Within DFT-PBEsol, L10 FePt in P4/mmm, tetragonal is found to have a lowest zone-center optical phonon frequency (negative if imaginary) of 167.8 cm-1.
MgPd2In in Fm-3m was studied in HISS (remark: without LO-TO splitting), where its ω$_{max}$(Γ) equals 245 cm-1.
Within PET-OMat-S (machine-learned potential), rhombohedral SnGe$_3$S$_2$Se$_2$ in R3m, rhombohedral is found to have a G$_{Hill}$ of 19.37 GPa, a Young's modulus E in the Hill approximation of 48.88 GPa, a c$_{11}$ of 77.28 GPa, a c$_{12}$ of 21.77 GPa, a c$_{13}$ of 26.10 GPa and a c$_{33}$ of 32.44 GPa.
tetragonal BaCuGe$_3$ in I4mm, tetragonal was studied in DFT-r2SCAN (remark: without LO-TO splitting), where its ω$_{max}$(Γ) equals 203 cm-1.